First-principles data

1. orthorhombic CaLa3Sn2 in Ibam: r²SCAN d_NN(Ca–Sn) 3.34 Å, d_NN(La–Sn) 3.34 Å, nearest-neighbour spacing d(La–La) 3.36 Å